Q: What does r2SCAN+SOC give for LaCuAuGe$_2$ in I-4m2, no. 119?
A: The mean atomic volume is 19.5 Å3/atom.

Task: estimate the GW (G0W0 from r2SCAN) result for C$_3$H$_6$MoN$_2$O$_6$ in P2$_1$/m, no. 11.
Answer: calculated band gap E$_g$ 5.48 eV